DFT results

We ran transition-state theory on r²SCAN+rVV10 on the reaction O-H* + Hf(MeCp)2Me(OMe) → O-Hf(MeCp)2Me* + MeOH (Hf(MeCp)2Me(OMe) = methoxo(methyl)bis(methylcyclopentadienyl)hafnium) on amorphous SiO2 film surface with an areal OH density of 4.1/nm² (A = 1.45 nm², P = 10 Pa) (remark: this method missed its lab check on sticking probabilities; one patch of a glass that a learned potential made; the reference surface relaxed to a lower form; the slab has a lower form) and found that its base-10 logarithm of the Arrhenius A factor for reaction from the adsorbed precursor state in s⁻¹ at 250 °C is 11.3 and its log10 of the rate constant from the adsorbed state in s⁻¹ at 250 °C is 3.7.
We ran transition-state theory on r²SCAN+rVV10 on the reaction MoCl5 → MoCl4* + Cl* at a full inhibitor layer of acetylacetone (enol) (bound by Hacac → C5H7O2* + ½ H2; 2.7 per nm²) on bare W(110) (1.48 nm² cell, gas at 10 Pa) (remark: not checked against measurements; an unconfirmed saddle; other bonds change too; the inhibitors move aside, over an unknown barrier; with estimated vibrations) and found that its base-10 logarithm of the Arrhenius A factor for reaction from the adsorbed precursor state in s⁻¹ at 400 °C is 13.2 and its log10 of the rate constant from the adsorbed state in s⁻¹ at 400 °C is 9.1.